Calculated properties

Crystal; Symmetry; Functional; Enthalpy of formation [eV/atom]
Ba2Cu5O10; P2/m; DFT (r2SCAN); -1.19